Crystal  Symmetry  Case  Method  Work function [eV]
triclinic Ti$_3$Te$_5$(01-1) slab  P-1, No. 2  top layer 5 Te, then Ti and 3 Ti  r2SCAN+rVV10  5.01
D019 yttrium trialuminide(10-10) slab  P6$_3$/mmc, No. 194  top layer Y, then Al  r²SCAN  3.30
antiperovskite Sr$_3$PbO(100) slab  Pm-3m, No. 221  top layer Sr$_2$O, then SrPb  r2SCAN+rVV10  2.93
tetragonal TaNb$_5$Sb$_2$(100) slab  P-4m2, No. 115  top layer half a layer of Nb, then Nb$_2$Sb  r²SCAN  3.75
YbHgSn  P63mc  (0001) surface, ending in Yb over Hg  r²SCAN  2.41
Heusler Ni$_2$TiGa(111) slab  -  top layer Ni, then Ga  r²SCAN  4.03
CoNi3Si4  P21/m  (100) surface, ending in half a plane of Ni over Si  r²SCAN  4.46
zuktamrurite (iron diphosphide)  -  (110) surface, top layer P, then P and 2 Fe  r²SCAN  4.84
cubic In$_8$IrO$_8$(331) slab  Fm-3m, No. 225  top layer O, then half a layer of In, O, 2 O, half a layer of In and Ir  r²SCAN  5.20
hexagonal BaZnSi(10-12) slab  P6$_3$/mmc, No. 194  top layer ZnSi, then 2 Ba  r²SCAN  2.92
CdInSbS  R3m  (0001) surface, ending in Cd over S  r2SCAN+rVV10  2.85
hexagonal CoNb$_4$S$_8$(0001) slab  P6$_3$/mmc, No. 194  top layer 4 S, then 4 Nb  r²SCAN  6.17
rhombohedral Bi$_8$Te$_3$(0001) slab  R-3m, No. 166  top layer Te, then Bi  r2SCAN+rVV10  4.52
tetragonal Tb$_2$BiO$_2$(103) slab  I4/mmm, No. 139  top layer O, then Tb$_2$Bi  r²SCAN  3.58
cubic Ti$_7$SiN$_8$(111) slab  Fm-3m, No. 225  top layer 2 N (out of 3 N), then Ti$_3$Si  r²SCAN  4.82
Sr2PdO3  Immm  (110) surface, ending in O over Sr2PdO2  r²SCAN  4.93
Zr$_2$InC MAX phase(10-11) slab  P6$_3$/mmc, No. 194  top layer Zr, then C  r²SCAN  3.19
hexagonal Y$_3$Mg$_3$RhCuZn(0001) slab  P-6, No. 174  top layer Y$_3$Cu, then Mg$_3$RhZn  r²SCAN  3.13
hexagonal LaPdIn(11-21) slab  P-62m, No. 189  top layer half a layer of PdIn, then 2 Pd  r²SCAN  3.55
cubic NaAg$_2$(100) slab  Fd-3m, No. 227  top layer half a layer of Ag, then Na  r²SCAN  3.45
orthorhombic TiTaN(110) slab  Pnma, No. 62  top layer Ta, then TiN  r²SCAN  3.82
orthorhombic Y$_8$Si$_{11}$(011) slab  Imm2, No. 44  top layer Y, then Si  r²SCAN  3.57
orthorhombic HfZr$_2$FeCu$_2$Al$_3$(010) slab  Amm2, No. 38  top layer Zr, then Cu  r²SCAN  3.48
hexagonal Ti$_2$Ge(0001) slab  P-62m, No. 189  top layer Ti$_3$Ge$_2$, then Ti$_3$Ge  r²SCAN  3.82